Computed values

Mo3Cu2YbO12 in P21/m by r²SCAN+U => modulus of the Yb atomic spin moment with SO coupling 0.65 μ_B, modulus of the Cu atomic spin moment with SO coupling 0.47 μ_B, total spin moment (SOC included) 1.89 μB per formula unit
Ni2UP2 in I4/mmm by r2SCAN => modulus of the U atomic spin moment with SO coupling 1.98 μ_B
FeAt2 in Ibam by r²SCAN+rVV10 => modulus of the Fe atomic spin moment with SO coupling 3.36 μ_B
WLi2Si2O7 in P-1 by r²SCAN+U => modulus of the W atomic spin moment with SO coupling 0.91 μ_B